Calculations on Ti on Si's site in β-Si3N4 (P63/m) (charge -1, spin 1/2, about Cs symmetry) with PBEsol on HSE06 geometries yield a sum of N atomic spin populations of 0.14 electrons, a sum of Si atomic spin populations of 0.12 electrons and a sum of Ti atomic spin populations of 0.74 electrons.